(110)-oriented β1-NiZn surface, 7.7 Å thick film / PBE / surface energy 1.64 J/m²
Nb, (001)-oriented film, ~10 Å thick, outermost Nb replaced by Ta / LDA / density of states within about 0.2 eV of the Fermi level 0.896 states/eV per atom
MoPt, (100) film, about 11 Å thick ({0001} on the underlying hexagonal axes), with Re for the outermost Mo / PBE / work function 5.35 eV
TiVGe4 (space group F222) / r²SCAN / density of states within about 0.4 eV of the Fermi level 0.414 states/eV per atom